Crystal	Space group	System	Functional	Remark	Result
aqueous reaction of the HF2⁻ ion with Sn(OH)3–OSi(OH)3 (a molecular model of tin silicate) to cleave the Sn–O linkage	-	3 further explicit waters, etchant at 1 mol/L, an alternative to the lowest path found, a path on which the metal first binds the new group	PBE0-D3(BJ)/SMD//B3LYP-D4	this method missed its lab check; the metal has fewer neighbors than in many solids, so may react far more easily than its film; the metal may hold too few waters; ωB97M-V's barriers on metals are below measured ones; forms with a further bridge, which can be much lower, were left out	Gibbs energy barrier at 25 °C (largest rise from the reactants or any minimum reached first) 44.6 kJ/mol
hydroxylated (-111) surface of monoclinic HfO2 with 2.3 terminal OH/nm² and 2.3 bridging OH/nm²	-	band of the bend of OH bonded to two Hf (mixed with the bend of CH bonded to two C and Hf; one mode per cell) at the reacting site after the step O-H* + HfCp2Cl2 → O-Hf(C5H5)2Cl* + HCl, 1.3 nm² cell	r²SCAN+rVV10	the product may have lower forms	share of the named motion in the band 80 %
Ta at the Σ3 (111)[1-10] symmetric tilt grain boundary in fcc Ir	-	one solute atom per 0.77 nm²	RPBE	only its sign in r2SCAN was checked against measurements	Rice-Wang change in the work of separation per solute atom (negative if embrittling) (solute at its most stable site on either fracture surface) -0.29 eV
α-cristobalite SiO2(101) with a single-silanol density of 4.9 nm⁻²	-	reaction O-W(NtBu)2(NMe2)* + NH3 → O-W(NtBu)2(NH2)* + HNMe2 (co-reactant's ligand exchange; following O-H* + W(NtBu)2(NMe2)2 → O-W(NtBu)2(NMe2)* + HNMe2; the grafted W is bonded to one O of the surface), 1.63 nm² cell	RPBE//r²SCAN+rVV10	r2SCAN+rVV10 missed its lab check on barriers; a higher saddle may lie on the way	activation barrier (from the adsorbed state) 1.35 eV; transition-state energy (relative to the separated reactants) 1.00 eV; reverse barrier (largest rise from a minimum to a saddle) 0.09 eV; overall barrier (largest rise from any state to a later one, desorption included) 1.35 eV
bulk SiGe (F-43m) in which 3.12% of the germanium sites are occupied by zinc (impurity density 7.3×10²⁰ cm⁻³)	-	ordered alloy, periodic array of neutral dopants, at the undoped r2SCAN lattice, no spin-orbit coupling	LAK on r²SCAN geometries	not checked against measurements; the band is ill-defined at some k-points	spectral weight kept by the unfolded band (at the Fermi surface) 67 %; share of the band on Zn (at the Fermi surface) 11 %; share of the band on the replaced atom before doping (at the Fermi surface) 1.8 %
3C-SiC	-	Te substitutional on Si next to a vacancy on the Si sublattice (Te_Si–V_Si), in the lowest form on its migration path	PBEsol	depends on the cell's size; not checked against measurements	relaxation volume (charge 0) -2.5 Å³
a-InZnO (In:Zn = 1:1)	-	Zn atom (bonded to 4 O; 3.72 Å from the defect) at an O vacancy (charge +2; the missing O was bonded to 4 In; nearest metals In at 1.7 Å, In at 2.5 Å, In at 2.7 Å, In at 2.7 Å and Zn at 3.5 Å)	r2SCAN	not checked against measurements; a learned potential made the glass; the structure isn't a minimum in HSE06; without the cell's charged background, about 0.2 eV higher per unit of positive charge; with the core hole its sign may differ	initial-state Zn 1s binding-energy shift (relative to its element's mean in the defect-free film) 0.03 eV; initial-state Zn 1s binding-energy shift (relative to the same atom without the defect) -0.04 eV
the reaction Si3H8* → SiH3SiHSiH3* + H* on Co/Si-terminated CoSi(100) precovered with 8.5 Cl per nm²	-	1.17 nm² cell	r²SCAN+rVV10//rev-vdW-DF2	not checked against measurements; the surface itself rearranges; it may split as it lands; the layer rearranges into a higher form than its reference, and a lower one may exist; the slab's lower magnetic state isn't used	reaction energy (each species adsorbed separately) -0.01 eV
wurtzite GaN co-doped with Ca (8.33% of cation sites) and Nb (4.17% of cation sites)	-	stress-free, one quasi-random Ga42Ca4Nb2N48 cell	HSE06	not checked against measurements	electromechanical coupling kt² 2.9 %
reaction Hf(N(CH3)2)4* → Hf(N(CH3)2)3* + N(CH3)2* on Si-terminated HfSi(210) (axes b < c < a)	-	-	harmonic transition-state theory on RPBE//rev-vdW-DF2	the reactant is unbound in this method, so this means little	log10 of the forward rate constant in s⁻¹ (200 °C) 10.5; log10 of the forward rate constant in s⁻¹ (300 °C) 11.0; log10 of the forward rate constant in s⁻¹ (400 °C) 11.3
adsorbate-free Mo(110)	-	band of the antisymmetric Mo-N stretch of N bonded to two C and two Mo (mixed with the skeletal bend at N bonded to two C and two Mo; one mode per cell) at the reacting site before the step NMe2* + H* → HNMe2 (earlier: HNMe2 dissociates at a bond to H), 1.1 nm² cell	PBEsol	such values missed their lab check in r2SCAN+rVV10	harmonic wavenumber 396 cm-1
rutile GeO2	P42/mnm	Cr substitutional on Ge (Cr_Ge), net spin 1 μB at charge +1 and 2 μB at charge 0	HSE06	such values missed their lab check	relaxation energy (charge +1, from the geometry of charge 0) 0.75 eV; Huang Rhys factor (charge +1, from the geometry of charge 0) 9.9; effective phonon energy (charge +1, along the +1/0 configuration coordinate) 67 meV; relaxation energy (charge 0, from the geometry of charge +1) 0.79 eV; Huang Rhys factor (charge 0, from the geometry of charge +1) 10; effective phonon energy (charge 0, along the +1/0 configuration coordinate) 69 meV
O-site F dopant in amorphous InGaZnO (In/Ga/Zn = 2/1/2)	-	at an O site originally bonded to Zn at 2.01 Å, In at 2.08 Å, In at 2.19 Å, In at 2.24 Å	DD-PBE0	a learned potential made the glass; not checked against measurements; one site in one model	Fermi level, counted upwards from the conduction band minimum, at which the ion takes two electrons and parts into a neutral O vacancy and a distant ion (charge +1) 0.20 eV
a-InZnO (In:Zn = 1:5)	-	O atom (neighbours Zn at 1.89 Å (which has 3 O), Zn at 1.89 Å (4 O), Zn at 1.90 Å (4 O); 3.46 Å from the defect) at an O vacancy with one H 2.2 Å away (charge -1; as H on metal; the missing O was bonded to 4 Zn; the metals nearest to the vacant site are Zn at 1.6 Å, Zn at 1.6 Å, Zn at 1.9 Å, Zn at 2.3 Å and Zn at 3.4 Å)	HSE06 ΔSCF on r²SCAN geometries	not checked against measurements; a learned potential made the glass; it may ionize in a larger cell; metals trap two of the electrons, and in HSE06 such forms are almost never as stable as charge +1; without the cell's charged background, about 0.2 eV higher per unit of positive charge	core-level O 1s binding-energy shift (relative to its element's mean in the defect-free film) -0.74 eV
bare GaN(10-10)	-	surface Ga atom (bonded to 3 N, and to C of the adsorbate; 0.1 Å above the adsorbate-free surface's top heavy atom; one of 2 alike) beside intact adsorbed hexafluorobutadiene, coverage 1.01 per nm²	r²SCAN ΔSCF on r²SCAN+rVV10 geometries	its lab check passed, but had no case like this	core-level Ga 2p3/2 binding-energy shift (relative to the substrate's own line) 0.28 eV; initial-state part of the Ga 2p3/2 shift (relative to the substrate's own line) 0.27 eV; final-state (screening) part of the Ga 2p3/2 shift (relative to the substrate's own line) 0.01 eV
short-circuited Ru(0001)/ZrO2(111)/Ru(0001) capacitor with a polar Pca2_1 film	-	6 cation planes thick, hcp Ru strained to fit the film, abrupt single-domain model, polarization counted from cubic fluorite, with 1/2 O added and 1/2 H added for each outermost cation at its top interface, polarized toward the top interface	TASK on r²SCAN+rVV10 geometries	the same calculation in HSE06 missed its lab check	electron barrier (interface that the polarization points away from) 2.04 eV; electron barrier (interface that the polarization points toward) 2.74 eV; hole barrier (interface that the polarization points away from) 3.07 eV; hole barrier (interface that the polarization points toward) 2.38 eV
Sn transport along the coincidence interface of Cu(111) with SiO2(0001) (α-quartz, O-terminated)	-	matched at 4:1 surface cells, rotated by 0°, SiO2 strained by 2.8% and 2.8%	RPBE	the same calculation in r2SCAN missed its lab check; an idealized interface	activation energy including any defect formation (along [-101]) 1.18 eV; activation energy including any defect formation (along [1-21]) 1.18 eV; activation energy in the easiest direction minus the bulk's -0.28 eV; activation energy in the easiest direction minus the bulk's, plus the segregation energy -0.82 eV
amorphous Ga-Zn oxide (Ga:Zn = 1:2)	-	Ga atom (bonded to 4 O; 3.41 Å from the defect) at an O vacancy holding two H (charge 0; as two H on metals; the missing O was bonded to 1 Ga and 3 Zn; nearest metals Ga at 1.8 Å, Zn at 2.1 Å, Zn at 2.2 Å, Zn at 3.1 Å and Zn at 3.2 Å)	HSE06 on r²SCAN geometries	such values missed their lab check; a learned potential made the glass; includes a lasting rearrangement of the glass	quadrupole coupling C_Q of ⁷¹Ga 16.7 MHz
O vacancy near the interface of HfO2/SiO2 on the Si(001) substrate	-	0.8 Å into the amorphous SiO2 from interface 3, the second interface of SiO2 with HfO2, at a site bonded to 2 Hf + 1 Si	HSE06	one site in one model; shallow levels aren't counted; the defect moves or rebonds away from this site	stable charge across the gap of Si 0.00 e
amorphous 5:1:3 indium-gallium-zinc oxide	-	O atom (bonded to 2 In and 2 Zn; 2.40 Å from the defect) at an O vacancy (charge +2; the missing O was bonded to 3 In and 1 Zn; nearest metals Zn at 2.2 Å, In at 2.4 Å, In at 2.5 Å, In at 2.6 Å and In at 3.0 Å)	HSE06 on r²SCAN geometries	such values missed their lab check; a learned potential made the glass	quadrupole coupling C_Q of ¹⁷O -1.88 MHz
SiH2Cl2* → SiHCl2* + H* over Si-terminated NbSi2(10-12) in the presence of 3.9 N(CH3)2 per nm²	-	1.53 nm² cell	harmonic transition-state theory on rev-vdW-DF2	this method missed its lab check on clean surfaces' barriers; the surface itself rearranges; the layer rearranges into a higher form than its reference, and a lower one may exist; getting through the layer probably has a higher barrier	log10 of the backward rate constant in s⁻¹ (300 °C, per site at unit coverages) 10.7; log10 of the reaction probability per collision from the gas (300 °C, if the layer doesn't block it) -2.2
parallel bilayer of CdI2-type PbBr2 in AbC CaB stacking	-	sites lettered from the bottom, anions in capitals	rev-vdW-DF2	not checked against measurements; sensitive to the choice of valence shells	energy relative to AbC AbC stacking 77.49 meV per unit cell; interlayer spacing between the facing atomic planes 3.790 Å
reactant complex of the gas-phase abstraction Ru(dmbd)(CO)3 + O → Ru(CH3C(CH2)C(CH2)CH2)(CO)3 + OH	-	triplet; dmbd: 2,3-dimethylbutadiene	PBE0-D3(BJ)//ωB97X-D3(BJ)	not checked against measurements	enthalpy at 298 K relative to the separated reactants -97.4 kJ/mol
near-interfacial C-site Si in the Al2O3/4H-SiC(0001) system	-	3.2 Å into the 4H-SiC from interface 2, the C face, (000-1), of 4H-SiC against Al2O3, at a site bonded to 4 Si	r2SCAN	one site in one model; shallow levels aren't counted	stable charge with the Fermi level at the VBM of 4H-SiC 1 e; stable charge with the Fermi level at the CBM of 4H-SiC -2 e